Simulation summary

Within r2SCAN, MgPd8P2 (C2/m) is found to have an optical reflectivity R at 450 nm of 52 %, an optical reflectivity R at 550 nm of 53 %, an optical reflectivity R at 633 nm of 57 % and an optical reflectivity R at 650 nm of 57 %.
NbW3Mo2 (Imma) was studied in r2SCAN, where its optical reflectivity R at 450 nm equals 55 %, its optical reflectivity R at 550 nm equals 55 %, its optical reflectivity R at 633 nm equals 59 % and its optical reflectivity R at 650 nm equals 60 %.
Within r2SCAN, ScMgCo4 (F-43m) is found to have an optical reflectivity R at 450 nm of 57 %, an optical reflectivity R at 550 nm of 59 %, an optical reflectivity R at 633 nm of 68 % and an optical reflectivity R at 650 nm of 68 %.
Ag4Zn3Ga (P4/mmm) was studied in r2SCAN, where its optical reflectivity R at 450 nm equals 73 %, its optical reflectivity R at 550 nm equals 73 %, its optical reflectivity R at 633 nm equals 78 % and its optical reflectivity R at 650 nm equals 79 %.
Hf4GaSb (P4/mcc) was studied in r2SCAN, where its optical reflectivity R at 450 nm equals 47 %, its optical reflectivity R at 550 nm equals 47 %, its optical reflectivity R at 633 nm equals 48 % and its optical reflectivity R at 650 nm equals 49 %.
Within r2SCAN+rVV10, Sn4SbSeS2 (P2/m) is found to have an optical reflectivity R at 450 nm of 62 %, an optical reflectivity R at 550 nm of 65 %, an optical reflectivity R at 633 nm of 66 % and an optical reflectivity R at 650 nm of 65 %.
Within r2SCAN, MgZrPd (P-62m) is found to have an optical reflectivity R at 450 nm of 52 %, an optical reflectivity R at 550 nm of 58 %, an optical reflectivity R at 633 nm of 67 % and an optical reflectivity R at 650 nm of 67 %.
Within r2SCAN+rVV10, TaPtSe5 (Cmcm) is found to have an optical reflectivity R at 450 nm of 42 %, an optical reflectivity R at 550 nm of 41 %, an optical reflectivity R at 633 nm of 42 % and an optical reflectivity R at 650 nm of 42 %.
Y2RhPt3Si4 (P-4m2) was studied in r2SCAN, where its optical reflectivity R at 450 nm equals 42 %, its optical reflectivity R at 550 nm equals 43 %, its optical reflectivity R at 633 nm equals 49 % and its optical reflectivity R at 650 nm equals 50 %.
LaCo2BP (I4mm) was studied in r2SCAN, where its optical reflectivity R at 450 nm equals 38 %, its optical reflectivity R at 550 nm equals 49 %, its optical reflectivity R at 633 nm equals 54 % and its optical reflectivity R at 650 nm equals 54 %.
Within r2SCAN, La4NiRh (P21/m) is found to have an optical reflectivity R at 450 nm of 52 %, an optical reflectivity R at 550 nm of 56 %, an optical reflectivity R at 633 nm of 58 % and an optical reflectivity R at 650 nm of 59 %.
Within r2SCAN, La3Al2Ge4 (C2/m) is found to have an optical reflectivity R at 450 nm of 49 %, an optical reflectivity R at 550 nm of 51 %, an optical reflectivity R at 633 nm of 54 % and an optical reflectivity R at 650 nm of 54 %.
Within r2SCAN, Sc2CoZn (Fm-3m) is found to have an optical reflectivity R at 450 nm of 40 %, an optical reflectivity R at 550 nm of 47 %, an optical reflectivity R at 633 nm of 49 % and an optical reflectivity R at 650 nm of 47 %.
Within r2SCAN, Mn2As (P4/nmm) is found to have an optical reflectivity R at 450 nm of 44 %, an optical reflectivity R at 550 nm of 47 %, an optical reflectivity R at 633 nm of 46 % and an optical reflectivity R at 650 nm of 47 %.
Within r2SCAN+rVV10, Ba2ScPd3Sb4 (P-4m2) is found to have an optical reflectivity R at 450 nm of 41 %, an optical reflectivity R at 550 nm of 39 %, an optical reflectivity R at 633 nm of 36 % and an optical reflectivity R at 650 nm of 36 %.
Sc3RhGa3Si2 (P-62m) was studied in r2SCAN, where its optical reflectivity R at 450 nm equals 55 %, its optical reflectivity R at 550 nm equals 47 %, its optical reflectivity R at 633 nm equals 50 % and its optical reflectivity R at 650 nm equals 50 %.
Within r2SCAN, TaCoAs (P-62m) is found to have an optical reflectivity R at 450 nm of 51 %, an optical reflectivity R at 550 nm of 50 %, an optical reflectivity R at 633 nm of 51 % and an optical reflectivity R at 650 nm of 51 %.
Within r2SCAN, Mg4In5Ga (P-1) is found to have an optical reflectivity R at 450 nm of 86 %, an optical reflectivity R at 550 nm of 86 %, an optical reflectivity R at 633 nm of 85 % and an optical reflectivity R at 650 nm of 85 %.
ScHf3Pd4 (Pm) was studied in r2SCAN, where its optical reflectivity R at 450 nm equals 42 %, its optical reflectivity R at 550 nm equals 49 %, its optical reflectivity R at 633 nm equals 51 % and its optical reflectivity R at 650 nm equals 51 %.
Within r2SCAN, YMgGa6 (P4/mmm) is found to have an optical reflectivity R at 450 nm of 79 %, an optical reflectivity R at 550 nm of 79 %, an optical reflectivity R at 633 nm of 80 % and an optical reflectivity R at 650 nm of 80 %.
Within r2SCAN, ErNiGa4 (Cmcm) is found to have an optical reflectivity R at 450 nm of 60 %, an optical reflectivity R at 550 nm of 60 %, an optical reflectivity R at 633 nm of 61 % and an optical reflectivity R at 650 nm of 62 %.
BaSr2Ir (Cmcm) was studied in r2SCAN+rVV10, where its optical reflectivity R at 450 nm equals 44 %, its optical reflectivity R at 550 nm equals 47 %, its optical reflectivity R at 633 nm equals 47 % and its optical reflectivity R at 650 nm equals 46 %.
Within r2SCAN, Sc3RhIr2Sn3 (P-62m) is found to have an optical reflectivity R at 450 nm of 48 %, an optical reflectivity R at 550 nm of 47 %, an optical reflectivity R at 633 nm of 46 % and an optical reflectivity R at 650 nm of 45 %.
pyrite-type SiAs2 (Pa-3) was studied in r2SCAN, where its optical reflectivity R at 450 nm equals 54 %, its optical reflectivity R at 550 nm equals 49 %, its optical reflectivity R at 633 nm equals 50 % and its optical reflectivity R at 650 nm equals 49 %.